Computed values

DFT (PBEsol) predicts that ZrHf2Zn3 (space group P4/mmm, no. 123) (fixed ZrTi2Zn3 cell) has a computed bandgap of 0.00 eV.

HSE06 hybrid DFT gives CaAg2GeS3Se (space group P21, no. 4) a computed bandgap of 2.35 eV.

HSE06 hybrid DFT gives Ge6SSe3Te2 (space group P3m1, no. 156) ((0001) plane strained biaxially by +1%) a computed bandgap of 0.83 eV.

TPSSh gives Sc2GeSe4 (space group P-1) a computed bandgap of 0.95 eV.